Calculated properties

compound; space group; case; theory; computed minimum vertical band gap [eV]
bismuth oxyselenide; I4/mmm; (110)-plane biaxial strain: +1.6%; RPBE; 0.998
ScGaAl6N8; C2/m; (100)-plane biaxial strain: +0.75%; AM05; 2.751